* monoclinic As1 N1 Sr2 Zn1(1 0 0) [P2_1/m], 6.5 Å film: r2SCAN meta-GGA electron affinity 1.60 eV